Simulation summary

hydroxyl-terminated monoclinic HfO2(-111) with 2.3 terminal and 2.3 bridged OH per nm², band of the scissor of CH2 bonded to two C (mixed with the antisymmetric deformation of CH3 bonded to C; one mode per cell) at the reacting site after the step O-H* + Si(nPr)Cl3 → O-Si(nPr)Cl2* + HCl, lateral cell size 1.3 nm²; rev-vdW-DF2 (remark: not checked against measurements; the product may have lower forms); infrared intensity (per cell, field normal to the surface): 0.3 km/mol
α-cristobalite SiO2(101) with a single-silanol density of 4.9 nm⁻², band of the bend of OH bonded to Si (mixed with the Si-O stretch of OH bonded to Si; bend of OH bonded to B; the highest in wavenumber of 3 such; 2 modes per cell) at the reacting site before the step B-O-H* + HfCl4 → B-O-HfCl3* + HCl (earlier: BCl3 binds at O-H and loses Cl as HCl, then H2O replaces the grafted group's Cl with OH, releasing HCl (twice)), lateral cell size 1.6 nm²; PBEsol (remark: not checked against measurements; rough, from few k-points); infrared intensity (per cell, summed over both in-plane directions): 170 km/mol
otherwise clean Si0.25Ge0.75(001)-2×1, band of the Si-H stretch of SiH bonded to three Ge (one mode per cell) at the reacting site before the step H* + H* → H2(g) (at neighbouring atoms of two dimers in one row (Si-H and Si-H)), lateral cell size 2.5 nm²; r2SCAN+rVV10 (remark: not checked against measurements); infrared intensity (per cell, field normal to the surface): 16 km/mol
InGaZnO4 (amorphous, surface OH: 6.9 nm⁻²), band of the skeletal bend at SiH2 bonded to N and O (mixed with the skeletal bend at N bonded to two C and Si; N-Si stretch of SiH2 bonded to N and O; one mode per cell) at the reacting site before the step O-H* + O-SiH2(NEt2)* → (O)2SiH2* + HNEt2 (earlier: SiH2(NEt2)2 binds at O-H and loses NEt2 as HNEt2), lateral cell size 1.2 nm²; PBEsol (remark: not checked against measurements; one small patch, and a learned potential made the glass; rough, from few k-points); infrared intensity (per cell, summed over both in-plane directions): 14 km/mol